DFT results

Compound & Space group & Case & Theory & Remark & Electron effective mass [m0] \\
\hline
Al$_{6}$InSb$_{5}$As$_{2}$ & Imm2, #44 & - & PBEsol & - & 0.10 \\
WSe3 & P4/ncc & - & r2SCAN & - & 0.69 \\
NbScO$_{4}$ & Cmmm, #65 & at the lattice parameters of YNbO$_{4}$ & mBJ & - & 1.05 \\
beta-Ge$_{3}$N$_{4}$ & P6$_{3}$/m, #176 & uniaxial strain ∥ [1-100]: +2.4% & PBEsol & - & 0.24 \\
AlIn$_{2}$YO$_{6}$ & R3, #146 & uniaxial strain ∥ [0001]: +1.6% & r2SCAN & - & 0.32 \\
zinc-blende AlP & F-43m, #216 & shear strain of +0.75% between the [110] and [001] directions & PW91 & doubtful & 0.33 \\
ZnSiN$_{2}$ & P2$_{1}$/c, #14 & - & PBE+U & - & 0.32 \\
ordered MoSe$_{0.5}$Te$_{1.5}$ & P3m1, #156 & (0001)-plane biaxial strain: +1.2% & LDA & doubtful & 0.83 \\
elpasolite AgCs$_{2}$SbCl$_{6}$ & - & (110)-plane biaxial strain: +2% & r2SCAN & - & 0.36 \\
rutile GeO$_{2}$ & P4$_{2}$/mnm, #136 & (001)-plane biaxial strain: +1% & r2SCAN & - & 0.26 \\
MgBaF$_{2}$Br$_{2}$ & Cm, #8 & - & GLLB-SC & - & 0.85 \\
AuInCl4 & C2/m & at 1 GPa & LDA (VWN) & - & 0.38 \\